Calculations on CsLaHgBr6 (space group P312) (at 1 GPa) with DFT-PBEsol yield an atomic volume of 38 Å³/atom.